Simulation summary

crystal, case, theory, remark, result
defect-pyrochlore BiAlO3, "stress-free, space group Cc", r²SCAN+rVV10, not checked against measurements; the defect-pyrochlore cell's phonons weren't tested, ⟨Bi–X⟩ bond length 2.165 Å; effective coordination number of Bi 3.4; ⟨Al–X⟩ bond length 1.863 Å; effective coordination number of Al 4.9
rutile TiO2 with 1 Ti replaced by Bi and 1 by Ta in a supercell of 8 formula units, "most stable configuration found, cell and ions fully relaxed, Cm symmetry", r²SCAN+rVV10, not checked against measurements, ⟨Bi–X⟩ bond length 2.262 Å; shortest Bi bond length 2.214 Å; effective coordination number of Bi 6; maximum Bi displacement from the ideal position 0.01 Å; ⟨Ti–X⟩ bond length 1.936 Å; shortest Ti bond length 1.814 Å